We ran r2SCAN on Er2 O4 Se1 Si1 in Pbcm (for T = 300 K) and found that its phonon frequency below which 50% of the heat is carried for a grain size of 100 nm is 72 cm⁻¹ and its phonon frequency below which 90% of the heat is carried for a grain size of 100 nm is 319 cm⁻¹.

When Ga2 Mn1 in P4/mmm is calculated with r2SCAN, the maximum phonon wavenumber is 322 cm⁻¹, the phonon band centre is 176 cm⁻¹, the Debye temperature ΘD based on the mean phonon frequency ⟨ω⟩ is 339 K, the largest phonon DOS gap is 0 cm⁻¹, the vibrational energy at 0 K is 32.8 meV atom⁻¹ and the cv at 298 K is 0.359 J/g·K.